amorphous Y2Si2O7, reaction Y-O + H2O → Y-OH + H-O of one molecule with one Y-O bond, at one 2.31 Å bond picked as typical, with the attacked Y bonded to 7 O, and the leaving O to 1 Si and 2 Y at angles of 87° and 127° to the bond / transition-state theory on r2SCAN+rVV10 (remark: not checked against measurements; a learned potential made the glass; other bonds change too; the search is unsure in glasses with a metal; the highest of 2 saddles; the H passes by way of another atom; rough, as the saddle's unstable mode wasn't resolved; the attacked bond doesn't fully break; no tunnelling or back reaction) / log₁₀ of the pseudo-first-order rate constant per bond in s⁻¹, in equilibrium with gas at 1 bar and 400 °C: -0.1 / log₁₀ of the pseudo-first-order rate constant per bond in s⁻¹, in equilibrium with gas at 1 bar and 900 °C: 1.9
amorphous HfSiO4, reaction Si-O + H2O → Si-OH + H-O of one molecule with one Si-O bond, at one 1.59 Å bond picked for a low transition state, with the attacked Si bonded to 4 O, and the leaving O to 1 Si and 1 Hf at an angle of 117° to the bond / transition-state theory on r2SCAN+rVV10 (remark: not checked against measurements; a learned potential made the glass; other bonds change too; may be several orders of magnitude too high; the search is unsure in glasses with a metal; the attacked bond doesn't fully break; no tunnelling or back reaction) / log₁₀ of the pseudo-first-order rate constant per bond in s⁻¹, in equilibrium with gas at 1 bar and 25 °C: -10.1